NiPtLa2B2N2 [P-4m2]; r2SCAN; DOS near E_F (about ±0.2 eV): 0.366 states/eV per atom
BaAuGaSn2 [I4mm]; PET-OMat-S (machine-learned potential) (remark: without LO-TO splitting); highest-frequency Γ mode without LO–TO splitting: 170 cm^-1